Calculated properties

Crystal & Space group & Method & Result \\
\hline
MgSeI₆ & P312, #149 & DFT-r2SCAN & I EFG Vzz 70.42 10²¹ V/m²; ηQ(I) 0.46; CQ(¹²⁷I) 1171.5 MHz \\
MoCu₃Be₈ & P3m1, #156 & DFT-r2SCAN & net magnetic moment μ 0.0 μB/atom \\
Ti₅Ru₇Sb₃ & R3m, #160 & DFT-r2SCAN & cell volume per atom 16 Å^3/atom \\
Zn₄PTe₂I & I4̄, #82 & Pollmann-Büttner model on r2SCAN, with the ions' screening & binding energy of the direct exciton including lattice screening 0.0129 eV; radius of the direct exciton with lattice screening 49.8 Å \\